Calculated properties

BaF2(111), reaction Ba* + 2 F* + 2 Sn(acac)2(g) → Ba vacancy + Ba(acac)2(g) + 2 SnF(acac)(g) at a top Ba atom (originally bonded to 7 F), 1.48 nm² cell by RPBE//r2SCAN+rVV10 (remark: r2SCAN+rVV10 missed its lab check on which materials etch) => net reaction energy per atom removed 2.96 eV
gaseous Ir(CH3O)F5 by ωB97M-V//ωB97X-D3(BJ) (remark: the doublet is spin-contaminated, so the true gap may be twice this; strong spin-orbit coupling is left out) => energy of the doublet relative to the quartet 34.4 kJ/mol